a regular Si-O bond near the interface of amorphous La2O3 on amorphous SiO2 (2.7 Å into the amorphous SiO2 from interface 1, total charge 0, reaction: Si-O + H2O → Si-OH + H-O) was studied in RPBE (remark: one path at one site in one model; more than one step, with one saddle converged; not checked against measurements), where its TS energy referenced to the separated reactants, neutral site and gas-phase H₂O equals 1.65 eV.

Within DFT-r2SCAN, an O vacancy near the interface of SiO2 on the polar faces of 4H-SiC (3.1 Å into the amorphous SiO2 from interface 1, the Si face, (0001), of 4H-SiC against SiO2, total charge 0, reaction: Si-Si + H2O → Si-OH + H-Si) (remark: one path at one site in one model; a route with other bond changes is lower; more than one step, with one saddle converged; not checked against measurements) is found to have a TS energy referenced to the separated reactants, neutral site and gas-phase H₂O of 2.86 eV.